At the r2SCAN with the RPA's correction level, a neutral C vacancy in TiNb5C6 (space group C2/m) shows an energy of a vacancy of C with the RPA's correction of 0.35 eV.